Ga$_9$As$_8$N(100) surface (P1, #1) | r2SCAN+rVV10 | surface energy 0.9 J/m2
(221) CdCu2GeSeS3 surface (Cm) | r²SCAN | surface energy 0.5 J/m2